film of NbN(100) [Fm-3m] on HgCdO₂(010) [C2/m] by r2SCAN+rVV10 → shortest nearest-neighbor distance across the interface 1.73 Å, dipole-induced potential shift at the interface -1.05 eV
film of LiC(011) [Immm] on B₄C(010) [Cm], fit 2 by r2SCAN+rVV10 → shortest nearest-neighbor distance across the interface 1.52 Å